{"compound": "Ca4SeS3", "space_group": "Cmmm", "method": "r²SCAN", "density [g/cm³]": 2.92, "decomposition energy (negative if stable) [meV/atom]": 8, "cohesive energy per atom [eV atom⁻¹]": 4.88}
{"compound": "Ni5Ca2O12", "space_group": "P-1", "method": "r2SCAN+U", "density [g/cm³]": 4.40}